DFT results

Q: What does B3PW91 give for BeZn4SSe4 (R3m)?
A: The theoretical band gap is 3.1 eV.